Calculated properties

At the HSE06 level, a trigonal SnPb2SSe2(11-20) slab in P-3m1, trigonal (8.5 Å film) (remark: doubtful: it includes the strain energy of another functional's geometry) shows a surface formation energy of 0.19 J m-2.

At the HSE06 level, a hexagonal ZrYB4(11-20) slab in P6/mmm, hexagonal (6.4 Å film) (remark: doubtful: it includes the strain energy of another functional's geometry) shows a surface formation energy of 3.07 J m-2.

At the HSE06 level, the (001) surface of Rb4OBr2 in I4/mmm (8.5 Å film) shows a surface formation energy of 0.08 J m-2.

At the PBEsol level, the (111) surface of vacancy-ordered double perovskite Cs2TeCl6 in Fm-3m (12.0 Å film) shows a surface formation energy of 0.06 J m-2.

According to r2SCAN, a monoclinic Ag7Au3(100) slab in C2/m, monoclinic (14.4 Å film) has a surface formation energy of 1.11 J m-2.

At the PBEsol level, a tetragonal RhMnZr2(110) slab in P4/mmm, tetragonal (11.3 Å film) shows a surface formation energy of 2.19 J m-2.

At the r2SCAN level, the (001) surface of LaIrAl2 in Cmcm (14.6 Å film) shows a surface formation energy of 1.39 J m-2.

According to PBEsol, a trigonal Ag2PtMg6(10-11) slab in P-3m1, trigonal (11.0 Å film) has a surface formation energy of 0.94 J m-2.